{"formula": "Ba2TiVS6", "sg": "P-3m1", "xc": "r2SCAN meta-GGA", "density of states within about 0.4 eV of the Fermi level [states/eV per atom]": 0.344, "spin polarisation near the Fermi level [%]": 63.17, "largest spin moment on one atom [μB]": 0.838}
{"formula": "LiMg2Ag", "sg": "Fm-3m", "xc": "DFT (PBE)", "density of states within about 0.2 eV of the Fermi level [states/eV per atom]": 0.344, "mean Fermi velocity [10⁵ m/s]": 10.38}